Computed values

We ran DFT (r2SCAN) on a Zn atom (bonded to 4 O; 2.35 Å from the defect) at interstitial H (charge -1; as a hydroxyl; nearest metals Zn at 2.3 Å, Zn at 2.5 Å, Zn at 2.8 Å, Zn at 3.0 Å and Zn at 3.4 Å) in amorphous Ga-Zn mixed oxide with a molar Ga-to-Zn ratio of 1:5 (remark: such values missed their lab check; a learned potential made the glass; metals trap two of the electrons, and in HSE06 such forms are almost never as stable as charge +1; includes a lasting rearrangement of the glass) and found that its QCC C_Q for Zn-67 is 31.7 MHz and its ηQ is 0.70.
We ran DFT (r2SCAN) on a Zn atom (with a share of the trapped electrons; neighbours O at 1.89, 1.94 and 2.10 Å; nearest metal Zn at 2.44 Å; 2.51 Å from the defect) at interstitial H (charge -1; as a hydroxyl; nearest metals Zn at 2.5 Å, Ga at 2.7 Å, Zn at 2.7 Å, In at 2.9 Å and In at 2.9 Å) in amorphous In-Ga-Zn oxide (In:Ga:Zn = 2:1:3) (remark: such values missed their lab check; a learned potential made the glass; it may ionize in a larger cell; metals trap two of the electrons, and in HSE06 such forms are almost never as stable as charge +1; includes a lasting rearrangement of the glass) and found that its QCC C_Q for Zn-67 is 21.6 MHz and its ηQ is 0.40.
When a Zn atom (bonded to 4 O; 3.55 Å from the defect) at an O vacancy (charge 0; the missing O was bonded to 2 Ga and 2 Zn; nearest metals Ga at 1.5 Å, Zn at 1.6 Å, Zn at 2.3 Å, Ga at 2.7 Å and Ga at 3.5 Å) in amorphous phase of In-Ga-Zn-O with 1:3:6 cation stoichiometry is calculated with DFT (r2SCAN) (remark: such values missed their lab check; a learned potential made the glass; the sign means little, as η is near 1), the QCC C_Q for Zn-67 is -15.8 MHz and the ηQ is 0.90.
We ran HSE06 on r2SCAN geometries on a Zn atom (bonded to 4 O; 3.74 Å from the defect) at an O vacancy (charge 0; the missing O was bonded to 3 Ga; nearest metals Ga at 1.4 Å, Ga at 1.7 Å, Ga at 2.4 Å, Zn at 3.4 Å and Zn at 3.7 Å) in amorphous Ga-Zn mixed oxide with a molar Ga-to-Zn ratio of 1:2 (remark: such values missed their lab check; a learned potential made the glass; includes a lasting rearrangement of the glass) and found that its QCC C_Q for Zn-67 is 11.6 MHz.
We ran HSE06 on r2SCAN geometries on a Zn atom (bonded to 4 O at 1.94 to 2.02 Å) (the higher in coupling of 2 such) in amorphous Ga-Zn mixed oxide with a molar Ga-to-Zn ratio of 1:1 (defect-free, melt-quenched sample 5) (remark: such values missed their lab check; a learned potential made the glass) and found that its QCC C_Q for Zn-67 is 24.2 MHz.
When a Zn atom (bonded to 5 O at 1.95 to 2.22 Å) in amorphous In-Ga-Zn oxide (In:Ga:Zn = 1:4:1) (defect-free, quenched sample 4) is calculated with DFT (r2SCAN) (remark: such values missed their lab check; a learned potential made the glass), the QCC C_Q for Zn-67 is 20.8 MHz and the ηQ is 0.45.
When a Zn atom (bonded to 4 O; 3.92 Å from the defect) at interstitial H (charge -1; as H on metal; nearest metals In at 1.8 Å, Zn at 2.7 Å, In at 2.8 Å, Zn at 2.9 Å and Zn at 2.9 Å) in amorphous In-Zn oxide (In:Zn = 1:5) is calculated with HSE06 on r2SCAN geometries (remark: such values missed their lab check; a learned potential made the glass; usually not the lowest form at this charge; includes a lasting rearrangement of the glass), the QCC C_Q for Zn-67 is -20.9 MHz.
When a Zn atom (bonded to 4 O; 3.35 Å from the defect) at an O vacancy (charge +2; the missing O was bonded to 1 In, 1 Ga and 1 Zn; nearest metals Ga at 2.4 Å, In at 2.5 Å, Zn at 2.6 Å, Ga at 2.8 Å and Zn at 3.3 Å) in InGaZnO₄ (amorphous, low density, 5.24 g/cm³) is calculated with DFT (r2SCAN) (remark: such values missed their lab check; a learned potential made the glass; the sign means little, as η is near 1), the QCC C_Q for Zn-67 is 30.1 MHz and the ηQ is 0.98.
We ran HSE06 on r2SCAN geometries on a Zn atom (bonded to 4 O; to 3 O without the defect; 3.75 Å from the defect) at interstitial H (charge -1; as H on metal; nearest metals Zn at 1.6 Å, Zn at 1.7 Å, In at 2.8 Å, Zn at 2.8 Å and Zn at 3.3 Å) in amorphous In-Zn mixed oxide with a molar In-to-Zn ratio of 1:2 (remark: such values missed their lab check; a learned potential made the glass; usually not the lowest form at this charge) and found that its QCC C_Q for Zn-67 is -22.2 MHz.
When a Zn atom (bonded to 4 O; 3.25 Å from the defect) at an O vacancy holding one H (charge +1; as H on metal; the missing O was bonded to 2 Ga and 2 Zn; nearest metals Ga at 2.2 Å, Zn at 2.4 Å, Ga at 2.4 Å, Zn at 2.6 Å and Ga at 3.5 Å) in amorphous Ga-Zn oxide (Ga:Zn = 2:1) is calculated with HSE06 on r2SCAN geometries (remark: such values missed their lab check; a learned potential made the glass), the QCC C_Q for Zn-67 is -25.4 MHz.
We ran HSE06 on r2SCAN geometries on a Zn atom (bonded to 4 O at 1.89 to 2.03 Å) in amorphous phase of In-Ga-Zn-O with 3:1:1 cation stoichiometry (defect-free, melt-quenched sample 6) (remark: such values missed their lab check; a learned potential made the glass) and found that its QCC C_Q for Zn-67 is 28.5 MHz.
When a Zn atom (bonded to 4 O at 1.91 to 2.15 Å) in amorphous In-Ga-Zn oxide (In:Ga:Zn = 5:1:6) (defect-free, quenched sample 6) is calculated with DFT (r2SCAN) (remark: such values missed their lab check; a learned potential made the glass), the QCC C_Q for Zn-67 is 26.8 MHz and the ηQ is 0.28.
We ran HSE06 on r2SCAN geometries on a Zn atom (bonded to 4 O; 3.88 Å from the defect) at an O vacancy (charge 0; the missing O was bonded to 2 Ga and 2 Zn; nearest metals Ga at 1.3 Å, Zn at 1.8 Å, Zn at 2.0 Å, Ga at 2.4 Å and Ga at 3.2 Å) in amorphous phase of In-Ga-Zn-O with 1:2:1 cation stoichiometry (remark: such values missed their lab check; a learned potential made the glass; includes a lasting rearrangement of the glass) and found that its QCC C_Q for Zn-67 is 38.4 MHz.
When a Zn atom (bonded to 5 O at 2.01 to 2.19 Å) in amorphous In-Zn mixed oxide with a molar In-to-Zn ratio of 5:1 (defect-free, melt-quenched sample 5) is calculated with DFT (r2SCAN) (remark: such values missed their lab check; a learned potential made the glass), the QCC C_Q for Zn-67 is -9.0 MHz and the ηQ is 0.49.
We ran HSE06 on r2SCAN geometries on a Zn atom (bonded to 3 O; to 4 O without the defect; 1.65 Å from the defect) at an O vacancy (charge 0; the missing O was bonded to 1 In and 3 Zn; nearest metals Zn at 1.5 Å, Zn at 1.6 Å, Zn at 1.6 Å, In at 2.4 Å and Zn at 3.6 Å) in amorphous phase of In-Ga-Zn-O with 1:1:4 cation stoichiometry (remark: such values missed their lab check; a learned potential made the glass) and found that its QCC C_Q for Zn-67 is -23.2 MHz.
When a Zn atom (bonded to 3 O; to 4 O without the defect; 3.59 Å from the defect) at interstitial H (charge -1; as a hydroxyl; nearest metals Ga at 2.3 Å, In at 2.7 Å, In at 2.8 Å, In at 3.1 Å and Ga at 3.2 Å) in amorphous phase of In-Ga-Zn-O with 2:3:1 cation stoichiometry is calculated with LAK on r2SCAN geometries (remark: such values missed their lab check; a learned potential made the glass; it may ionize in a larger cell; metals trap two of the electrons, and in HSE06 such forms are almost never as stable as charge +1), the QCC C_Q for Zn-67 is 52.4 MHz.
We ran DFT (r2SCAN) on a Zn atom (bonded to 5 O at 2.00 to 2.07 Å) in amorphous phase of In-Ga-Zn-O with 10:1:1 cation stoichiometry (defect-free, melt-quenched sample 5) (remark: such values missed their lab check; a learned potential made the glass) and found that its QCC C_Q for Zn-67 is 14.2 MHz and its ηQ is 0.25.
When a Zn atom (with a share of the trapped electrons; neighbours O at 1.94, 1.95 and 2.20 Å; nearest metal In at 2.61 Å; 4.12 Å from the defect) at interstitial H (charge -1; as a hydroxyl; nearest metals Ga at 2.4 Å, In at 2.5 Å, Ga at 2.7 Å, Zn at 2.7 Å and In at 2.7 Å) in amorphous In-Ga-Zn oxide (In:Ga:Zn = 2:1:1) is calculated with DFT (r2SCAN) (remark: such values missed their lab check; a learned potential made the glass; metals trap two of the electrons, and in HSE06 such forms are almost never as stable as charge +1; includes a lasting rearrangement of the glass; the sign means little, as η is near 1), the QCC C_Q for Zn-67 is -23.2 MHz and the ηQ is 1.
When a Zn atom (bonded to 4 O; 3.60 Å from the defect) at interstitial H (charge +1; as a hydroxyl; nearest metals Zn at 2.4 Å, Zn at 2.6 Å, Ga at 2.6 Å, In at 2.8 Å and Ga at 2.8 Å) in amorphous phase of In-Ga-Zn-O with 1:1:2 cation stoichiometry is calculated with DFT (r2SCAN) (remark: such values missed their lab check; a learned potential made the glass), the QCC C_Q for Zn-67 is 22.8 MHz and the ηQ is 0.77.
We ran LAK on r2SCAN geometries on a Zn atom (bonded to 3 O; 3.34 Å from the defect) at interstitial H (charge +1; as a hydroxyl; nearest metals Zn at 2.4 Å, Zn at 2.4 Å, Zn at 2.6 Å, In at 2.6 Å and In at 2.9 Å) in amorphous In-Zn oxide (In:Zn = 1:3) (remark: such values missed their lab check; a learned potential made the glass) and found that its QCC C_Q for Zn-67 is 54.3 MHz.